When a C atom (in C4H10Al; bonded to 3 H and C; one of 2 alike) of reacted AlEt3 (split into C4H10Al (on O) and C2H5 (on Si)) on a-SiO2 functionalized with OH at 4.1 groups/nm² (θ = 0.69 nm⁻²) is calculated with r2SCAN+rVV10 (remark: one small patch, and a learned potential made the glass; the surface is metastable, as it has a lower form; other products may be lower), the bond length C-H is 1.09 Å, the bond length C-C is 1.53 Å and the height above the adsorbate-free surface's top heavy atom is 0.3 Å.

When the gas-phase reaction HfCpCl3 + Si(NH2)3 → HfCpCl2 + SiCl(NH2)3 (second reactant: a molecular model of a K centre, which is a threefold Si with an unpaired electron; surface modeled: silicon nitride) is calculated with ωB97X-D3(BJ), the Hirshfeld charge on the Hf in the first product is 0.46 e, the Si-Cl distance (new bond in the second product) is 2.07 Å, the Si-Cl Mayer bond order (new bond in the second product) is 1.10 and the Hirshfeld charge on the Si in the second product is 0.44 e.

We ran r2SCAN-D4//ωB97X-D3(BJ) on the homogeneous gas reaction in which Ni(CO)3 oxidatively adds Si2H6 to afford Ni(SiH3)2(CO)3 (remark: the same calculation in ωB97M-V missed its lab check on activation energies) and found that its activation enthalpy at 298 K (from separated reactants, singlet path) is 0.5 kJ/mol.

When wurtzite-structure GaN with 6.25% cation-site occupancy by hafnium and 2.08% charge-compensating metal-site vacancies (relaxed lattice parameters and positions (zero stress), one Ga44Hf3N48 SQS, no configurational averaging) is calculated with r2SCAN+rVV10, the volume per cation site is 23.08 Å³, the c/a ratio is 1.619 and the mean internal parameter u is 0.3812.

We ran r2SCAN+rVV10 on 4H-SiC(0001), with one H on each top Si atom, after adsorbing 2.0 HF per nm² (surface unit cell of 0.98 nm²) (remark: a rebuilt layer, which a real surface needn't reach; from a provisional projection; on the hexagonally stacked one of this polytype's two terraces) and found that its mean F-Si ICOHP (added F bonded to 1 Si) is -8.59 eV and its mean F-Si bond order ICOBI (added F bonded to 1 Si) is 0.65.

When the reaction Si-H* + Hf(NEtMe)4 → Si-NEtMe* + HfH(NEtMe)3 (Hf(NEtMe)4 = tetrakis(ethylmethylamido)hafnium) on Si(100)-(2×1):H with one H per dimer atom (supercell area 1.18 nm², p_gas = 10 Pa) is calculated with transition-state theory on rev-vdW-DF2//r2SCAN+rVV10 (remark: this method missed its lab check on sticking probabilities; a higher saddle may lie on the way; an unconfirmed saddle; crowded by its periodic images; from a constrained structure, not a true saddle; with estimated vibrations), the log10 of the net rate per site in s⁻¹, ignoring competing reactions (150 °C) is -8.5, the log10 of the net rate per site in s⁻¹, ignoring competing reactions (250 °C) is -7.8, the log10 of the net rate per site in s⁻¹, ignoring competing reactions (350 °C) is -7.3 and the log10 of the net rate per site in s⁻¹, ignoring competing reactions (450 °C) is -6.9.

When electron-impact ion-pair formation from gas-phase SeH(NH2) giving Se(NH2)⁺ and H⁻ is calculated with PBE0-D3(BJ)//ωB97X-D3(BJ) (remark: not checked against measurements), the thermochemical threshold energy at 0 K is 10.71 eV.

We ran r2SCAN on HSE06 geometries on N on O's site next to a vacancy of Zn in wurtzite ZnO in P63mc (charge -2, spin 1/2, about Cs symmetry, nucleus: O with 4 Zn at 1.95 to 1.99 Å, 3.26 Å from the atom with the most spin, mean of 2 alike) and found that its quadrupole coupling eQVzz/h of ¹⁷O is 0.52 MHz and its net spin on the atom (in its Voronoi cell) is -0.002 electrons.

We ran r2SCAN ΔSCF on r2SCAN+rVV10 geometries on a surface Zr atom (bonded to 6 O, and to N of the adsorbate; 1.5 Å below the adsorbate-free surface's top heavy atom) beside intact adsorbed SiMe2(NMe2)2 on hydroxylated monoclinic ZrO2(-111), with 4.5 bridging OH per nm² (coverage 0.75 per nm²) (remark: its lab check passed, but had no case like this; its calibration, in a metal, may not carry over; a bond of the surface opens; less sure for a transition metal in a compound) and found that its core-level Zr 3d5/2 binding energy (from the vacuum level of the adsorbate-free surface, calibrated to one measured line) is 185.95 eV.

When an O atom (bonded to 2 In and 1 Ga at 1.86 to 2.26 Å) in a-In–Ga–Zn–O with cation ratio In:Ga:Zn = 2:1:1 (defect-free, melt-quenched sample 7) is calculated with LAK on r2SCAN geometries (remark: such values missed their lab check; a learned potential made the glass), the quadrupole coupling C_Q of ¹⁷O is 4.91 MHz.

When a La atom occupying an Al lattice site in alpha-Al2O3 (Δμi = 0 for all elements, relative to the elemental phases) is calculated with HSE06 (remark: a hybrid suits this metal reservoir poorly; not checked against measurements), the formation energy with Fermi level in mid gap is 3.28 eV, the most stable charge with Fermi level in mid gap is 0.00 e, the formation energy with Fermi level at valence band top (charge +2) is 2.08 eV, the formation energy with Fermi level at valence band top (charge +1) is 2.57 eV and the formation energy with Fermi level at valence band top (charge 0) is 3.28 eV.

When an isolated pair of neutral Na and Hf atoms (lowest electronic state found, classical scattering by the repulsive part of the potential, Hf striking Na at rest, by laboratory energy) is calculated with scalar-relativistic r2SCAN (remark: not checked against measurements), the nuclear stopping cross section (at 876 eV) is 635 eV Å², the nuclear stopping cross section (at 2629 eV) is 1100 eV Å², the nuclear stopping cross section (at 8764 eV) is 1890 eV Å² and the nuclear stopping cross section (at 26292 eV) is 2850 eV Å².

We ran harmonic transition-state theory on rev-vdW-DF2 on the reaction Ru(EtCp)(dmpd)* + O* → Ru(EtCp)* + CH3C(CH2)CHC(CH3)CH2O* on Ru(0001) (dmpd: 2,4-dimethylpentadienyl) (remark: this method missed its lab check on barriers; the path may rise further; a lower path, on which other bonds change too, may exist; only an estimate, as no saddle converged) and found that its log10 of the backward rate constant in s⁻¹ (300 °C, per site at unit coverages) is -12.3.

We ran r2SCAN+SOC + Boltzmann transport with a constant mean free path on CoMo2B2 in Immm (r2SCAN-optimized geometry with lattice parameters a < b < c) (remark: the same calculation in r2SCAN missed its lab check) and found that its apparent carrier density from the size of the mean Hall coefficient at 295 K is 8.42 ×10²² cm⁻³ and its Hall mobility at 295 K per nm of mean free path is 0.696 cm²/(V s).

We ran r²SCAN on the O-site F dopant in amorphous InGaZnO (In/Ga/Zn = 3/1/1) (O site, host d(O–In) = 2.12, 2.24, 2.34, 2.37 Å, EF = E_CBM, μ = ½E(F2) and ½E(O2)) (remark: a learned potential made the glass; not checked against measurements; one site in one model; the ion has left its site, so it's more like an interstitial near a neutral vacancy; in a larger cell the conduction band may take its electrons) and found that its formation energy (charge -1) is 0.76 eV.

When the gas-phase reaction Ta(NEtMe)5 → TaH(NEtMe)4 + MeN=CHMe is calculated with r2SCAN-D4//PBE0-D3(BJ) (remark: not checked against measurements), the reaction enthalpy at 298 K is 137.6 kJ/mol.

We ran GGA-PBEsol on polar orthorhombic (Pca21) HfO2 with V on 12.5% of the cation sites and compensating vacancies on 3.12% of the cation sites (stress-free, one quasi-random Hf27V4O64 cell, lowest unconstrained path found for polarization reversal in 32 formula units) (remark: not checked against measurements) and found that its switching barrier is 38.0 meV per formula unit.

We ran rev-vdW-DF2 on gaseous Fe(C5Me5)2 (from the crystal with space group Cmce, 2 formula units per primitive cell) and found that its dipole moment is 0.00 D and its mean Fe-C bond length is 2.045 Å.

When S substituting for Si at the coincidence interface of C54 TiSi2(001) with bcc Ta(110) (area per solute atom 1.18 nm², surface unit cell ratio 6:15, rotation angle 10.7°, Ta strain 1.6% and 0.2%, axis convention a < b < c) is calculated with r²SCAN (remark: not checked against measurements; an idealized interface, with no sites tried inside the Ta), the segregation energy from a substitutional site in bulk TiSi2 (negative if bound) (most stable site) is -0.85 eV.

We ran r2SCAN + T-matrix and Boltzmann transport on a Sb atom occupying an In lattice site in cubic InP in F-43m (charge state +2, free-carrier scattering neglected) (remark: this method missed its lab check on dopants that give free carriers; the defect's scattering is probably a little low) and found that its lattice thermal conductivity at 300 K (1e17 defects/cm³) is 64.2 W/(m K), its lattice thermal conductivity at 300 K (1e18 defects/cm³) is 63.7 W/(m K), its lattice thermal conductivity at 300 K (1e19 defects/cm³) is 59.3 W/(m K), its lattice thermal conductivity at 300 K (1e20 defects/cm³) is 40.5 W/(m K) and its lattice thermal conductivity at 300 K (1e21 defects/cm³) is 19.4 W/(m K).

We ran ωB97M-V/SMD//B3LYP-D4 on the aqueous cleavage of the Hf-O bond of Hf(OH)3-OZr(OH)3 (a cluster model of doped or mixed HfO2) by F⁻ (microsolvated by 3 extra waters, 1 mol/L etchant, metal binds the entering ligand first) (remark: this method missed its lab check; includes the metal's uptake of water; the metal may hold too few waters; forms with a further bridge, which can be much lower, were left out) and found that its Gibbs energy of the product complex relative to the separated reactants (25 °C) is -73.1 kJ/mol.

We ran optB88-vdW//rev-vdW-DF2 on MoCp2Cl2 adsorbed on Mo(110) (remark: the same calculation in rev-vdW-DF2 missed its lab check on binding energies; some starts fell apart, so it may be short-lived) and found that its harmonic free energy of adsorption at 10 Pa (200 °C) is -1.90 eV, its harmonic free energy of adsorption at 10 Pa (300 °C) is -1.61 eV and its harmonic free energy of adsorption at 10 Pa (400 °C) is -1.33 eV.

We ran ωB97M-V/SMD//B3LYP-D4 on HF2⁻-mediated Si–O bond scission in the SiO2 model cluster Si(OH)3-OSi(OH)3 in water (extra explicit waters: 6, etchant: 1 M, mechanism: associative) (remark: this method missed its lab check; the change with temperature is unreliable) and found that its Gibbs energy barrier at 80 °C (largest rise from the reactants or any minimum reached first) is 57.9 kJ/mol and its log10 of the Eyring rate per bond in s⁻¹ (80 °C, 1 mol/L of etchant) is 4.3.

We ran transition-state theory on ωB97M-V//r2SCAN+rVV10 on the reaction Ge-H* + HfCl4 → Ge-HfCl3* + HCl (ligand exchange on a hydrogen-ended surface) on H-terminated Ge(100)-(2×1) with one H per dimer atom (surface cell area 1.28 nm²) (remark: not checked against measurements; the products lie above the transition state) and found that its log10 of the rate of crossing the barrier in s⁻¹ (from the gas at 1 Torr, per free site, 100 °C) is -12.8, its log10 of the rate of crossing the barrier in s⁻¹ (from the gas at 1 Torr, per free site, 200 °C) is -9.7, its log10 of the rate of crossing the barrier in s⁻¹ (from the gas at 1 Torr, per free site, 300 °C) is -7.7, its log10 of the rate of crossing the barrier in s⁻¹ (from the gas at 1 Torr, per free site, 400 °C) is -6.3, its log10 of the rate constant of crossing the barrier in s⁻¹ (from the adsorbed state, 100 °C) is -9.5 and its log10 of the rate constant of crossing the barrier in s⁻¹ (from the adsorbed state, 200 °C) is -4.7.

We ran optB86b-vdW on bilayer MoSe2 (bottom)/MoSSe (top, Se-Mo-S going up) with stacking sequence AbA BaB (stacking order: bottom → top, anions: uppercase, in-plane lattices: strained to match) (remark: not checked against measurements; sensitive to the choice of valence shells) and found that its interlayer spacing between the facing atomic planes is 3.188 Å.

We ran r2SCAN+rVV10//rev-vdW-DF2 on Rh(cyclo[CCHCHCHCH])(cod) adsorbed on Rh(211) (cod: 1,5-cyclooctadiene) (remark: the same calculation in rev-vdW-DF2 missed its lab check; the slab's lower magnetic state isn't used) and found that its formation energy (against Rh(s), CH4(g) and H2(g)) is 11.31 eV.

We ran DLPNO-CCSD(T)/CBS//B3LYP-D4 plus ωB97M-V/SMD solvation on the aqueous cleavage of the B-O bond of [B(OH)2F-OSiH3]⁻ (a cluster model of borosilicate glass) by acid hydrolysis with H3O⁺ (3 additional explicit water molecules, 1 M etchant, dissociative pathway) (remark: this method missed its lab check) and found that its Gibbs energy of the reactant complex relative to the separated reactants (25 °C) is -11.4 kJ/mol, its Gibbs energy of the first transition state relative to the separated reactants (B-O breaks, 25 °C) is 22.7 kJ/mol, its Gibbs energy of the intermediate relative to the separated reactants (with the bond broken and nothing in its place, 25 °C) is -2.4 kJ/mol, its Gibbs energy of the second transition state relative to the separated reactants (B-O forms, 25 °C) is 20.2 kJ/mol and its Gibbs energy of the product complex relative to the separated reactants (25 °C) is 2.4 kJ/mol.

We ran PBE0-D3(BJ)//ωB97X-D3(BJ) on the gas-phase silylation Ti(N(CH3)2)3Cp + Si2H6 → Ti(N(CH3)2)2(SiH3)Cp + SiH3N(CH3)2 (remark: not checked against measurements) and found that its reaction enthalpy at 298 K is 9.4 kJ/mol.

When an isolated [100] nanowire with a diameter of 0.85 nm, made of CoSi2 in Fm-3m (24-atom Co8Si16 repeat unit, axial transport at 300 K) is calculated with PBEsol on rescaled r2SCAN geometries (remark: not checked against measurements; functionals differ widely on its moments), the ballistic conductance (Fermi level shifted by -0.2 eV) is 5.16 G₀, the ballistic conductance (Fermi level shifted by -0.1 eV) is 2.87 G₀, the ballistic conductance (Fermi level shifted by +0.1 eV) is 2.45 G₀ and the ballistic conductance (Fermi level shifted by +0.2 eV) is 2.80 G₀.

When a surface Mg atom (bonded to 5 O, and to O of the adsorbate; 1.1 Å below the adsorbate-free surface's top heavy atom; one of 3 alike) beside the adsorbed product of the step OH* + CF3COOH → O2CCF3* + H2O on hydroxyl-covered MgO(111) bearing 13.1 bridge-bonded OH per nm² (θ = 1.09 nm⁻²) is calculated with r2SCAN ΔSCF on r2SCAN+rVV10 geometries (remark: its lab check passed, but had no case like this; its calibration, in a metal, may not carry over; the product may have lower forms), the core-level Mg 2p3/2 binding energy (from the vacuum level of the adsorbate-free surface, calibrated to one measured line) is 51.93 eV.

We ran transition-state theory on ωB97M-V//r2SCAN+rVV10 on the reaction N-H* + Hf(OtBu)4 → N-Hf(OtBu)3* + tBuOH (Hf(OtBu)4 = tetrakis(tert-butoxo)hafnium) at a full inhibitor layer of butanal (bound by butanal → C4H8O*; 0.9 per nm²) on a-Si3N4 slab terminated by NH2 (4.3 nm⁻²) and NH (4.3 nm⁻²) (supercell area 1.16 nm², p_gas = 10 Pa) (remark: not checked against measurements; an unconfirmed saddle; crowded by its periodic images; its edge-sharing tetrahedra may be unusually reactive; one patch of a glass that a learned potential made; the separated products may be too high; the slab has a lower form; with estimated vibrations) and found that its log10 of the net rate per site in s⁻¹, ignoring competing reactions (150 °C) is 3.5, its log10 of the net rate per site in s⁻¹, ignoring competing reactions (250 °C) is 2.7 and its log10 of the net rate per site in s⁻¹, ignoring competing reactions (350 °C) is 1.2.

When a Ga atom (bonded to 5 O; 3.21 Å from the defect) at interstitial H (charge -1; as a hydroxyl; nearest metals Ga at 2.3 Å, Ga at 2.5 Å, Ga at 2.6 Å, Ga at 2.9 Å and Ga at 3.2 Å) in Ga2O3 (amorphous) is calculated with r²SCAN (remark: such values missed their lab check; a learned potential made the glass; metals trap two of the electrons, and in HSE06 such forms are almost never as stable as charge +1; includes a lasting rearrangement of the glass), the quadrupole coupling C_Q of ⁷¹Ga is 21.2 MHz and the field-gradient asymmetry η is 0.64.